First-principles data

When YScGa4N6 (No. 8) is calculated with PBEsol, the VRH shear modulus G is 63.49 GPa, the isotropic Young's modulus in the Voigt–Reuss–Hill (VRH) scheme is 168.8 GPa and the Hill-averaged Poisson ratio is 0.329. When the (110) surface of gallium monophosphide (13.5 Å film) is calculated with vdW-DF-C09, the calculated band gap E_g is 0.86 eV. As measured, bulk GaP (zincblende, F-43m) has a band gap of 2.25 eV (300 K). We ran LAK on a Bi-on-Si substitution (Bi_Si) (site 4 of 5) in Ge7Si5 (No. 156) (1 in 15) (remark: doubtful: it includes the strain energy of another functional's geometry) and found that its substitution energy is 1.67 eV. When a (010) slab of WMo (about 9 Å thick ({110} on the underlying cubic axes), with Nb for the outermost Mo) is calculated with PBEsol, the mean nearest-neighbour distance is 2.671 Å and the separation of the outermost nuclei along the surface normal is 6.757 Å. When Cs2PbGeCl6 (Fm-3m) is calculated with PBEsol, the bulk modulus B is 28 GPa. We ran rev-vdW-DF2 on the (001) surface of MgCuAl2 (Cmcm) (10.6 Å film) (remark: doubtful: it includes the strain energy of another functional's geometry) and found that its γ_surf is 1.50 J/m². When the (10-10) surface of SiGe (No. 166) (3.4 Å film, hydrogen-capped) is calculated with r2SCAN, the valence band maximum below the vacuum level is 5.43 eV. When Hg3ZnS3Se (No. 6) is calculated with PBEsol, the V/N is 24.7 Å^3/atom. When diantimony triselenide (No. 62) is calculated with HSE06@PBE, the calculated minimum direct band gap is 1.245 eV. As measured, Sb2Se3 (Pnma) has a smallest direct gap of 1.17 eV (orthorhombic, 298 K). We ran PBEsol on AlHfZrNbO8 (No. 82) (remark: doubtful: the cell and its end members may not have kept one structure) and found that its mixing enthalpy with respect to I-4 AlZr2NbO8 and I-4 AlHf2NbO8 is 0.211 meV atom⁻¹. We ran LDA on an ultrathin sheet of GeTiO3 (No. 148) (2 layers) and found that its valence band maximum below the vacuum level is 5.42 eV. When the (100) surface of Fe4Co (C2/m) (10.4 Å film) is calculated with PBE (remark: doubtful), the near-Fermi-level density of states (DOS, window half-width ≈ 0.2 eV) is 1.916 states/eV per atom. When the (110) surface of Heusler MnNi2Sb (6.3 Å film) is calculated with WC, the magnetic moment is 1.06 μB/atom. We ran PBEsol on HfTiSn2S8 (C2/m) and found that its mean Ti–neighbor distance (6 nearest neighbors) is 2.444 Å and its mean Hf–neighbor distance (6 nearest neighbors) is 2.540 Å. We ran PBE on Hf2SiGeO8 (C222) and found that its mean Si–neighbor distance (6 nearest neighbors) is 1.848 Å. We ran PBEsol on Ti3Cr2N5 (No. 12) and found that its V/N is 9.0 Å^3/atom.